Task: estimate the G0W0 from r2SCAN (with r2SCAN's spin-orbit coupling added) result for GaLaSe2 [Pm].
Answer: calculated smallest direct gap from G0W0 with spin-orbit coupling 1.83 eV and calculated difference between the direct and fundamental band gaps (G0W0+SOC) 0.76 eV

Q: What does r²SCAN give for MgO4Te [P2/c]?
A: The r2SCAN phonon thermal conductivity in the a direction at room temperature from Boltzmann transport theory is 11.57 W/(m K), the κL along b at room temperature (r2SCAN, phonon BTE) is 10.31 W/(m K), the c-axis phonon thermal conductivity κph at room temperature (Boltzmann transport equation, r²SCAN meta-GGA) is 15.72 W/(m K), the phonon mean free path at which the normalized cumulative κL reaches 0.5 (BTE with r2SCAN, T = 300 K) is 58.8 nm, the isotope-pure κph at room temperature, averaged over directions (BTE, r2SCAN) is 12.91 W/(m K) and the τ_4ph⁻¹/τ_tot⁻¹ for heat-carrying modes (r2SCAN-BTE, T = 300 K) is 3.0 %.

Task: estimate the HSE06 result for Lu2O4Sr [Pnma].
Answer: calculated minimum direct band gap 5.31 eV

Q: What does r2SCAN+D4 give for Bi4SeTe2 [R-3m]?
A: The bulk modulus B is 32 GPa.

Task: estimate the r²SCAN result for Cu2Li5Ni3O10 [P-1].
Answer: largest atomic magnetic moment 0.95 μB and saturation magnetic polarisation Js 0.00 T

Q: What does HSE06 give for Sr3Ta6Si4O26 [P-62m]?
A: The formation enthalpy is -3.06 eV atom⁻¹.

Q: What does r²SCAN give for Ba2O7Sn2Sr [I4/mmm]?
A: The formation enthalpy is -2.54 eV atom⁻¹.

Task: estimate the r2SCAN, for the best-conducting or the mean polarisation result for V3P [P42/n] (remark: above a zero of ε1 at 0.81 eV that is too damped to count).
Answer: lowest plasmon energy ħω_p (highest-conductivity or averaged polarization) 21.76 eV